Calculated properties

amorphous SiO2, one N2 molecule, at one cell's bottleneck, in a ring of 7 Si and 7 O atoms, centred 2.08 Å from the nearest atom of the undisturbed glass, closest contact N to O 2.65 Å | transition-state theory on r2SCAN+rVV10 (remark: not checked against measurements; a learned potential made the glass; uncertain by an order of magnitude or more) | common logarithm of that cell's permeation coefficient in mol/(m s Pa) for a dilute gas at 25 °C: -29.4 | common logarithm of that cell's permeation coefficient in mol/(m s Pa) for a dilute gas at 200 °C: -24.1 | common logarithm of that cell's permeation coefficient in mol/(m s Pa) for a dilute gas at 400 °C: -21.4 | common logarithm of that cell's permeation coefficient in mol/(m s Pa) for a dilute gas at 900 °C: -18.5
porous OSG (SiCOH) with CH3/Si = 2/3 (Si27C18O45H54 cell), one Ar atom, at one supercell's bottleneck, with a closest Ar–H contact of 3.19 Å and its centre 3.16 Å from the nearest atom of the empty host | transition-state theory on r2SCAN+rVV10 (remark: not checked against measurements; the glass is a bond-switching model; may be far too high, as there is hardly a barrier; the top is approximate, as no saddle converged; uncertain by an order of magnitude or more; a real film may be far more permeable) | common logarithm of that cell's permeation coefficient in mol/(m s Pa) for a dilute gas at 25 °C: -11.1 | common logarithm of that cell's permeation coefficient in mol/(m s Pa) for a dilute gas at 200 °C: -11.6 | common logarithm of that cell's permeation coefficient in mol/(m s Pa) for a dilute gas at 400 °C: -11.9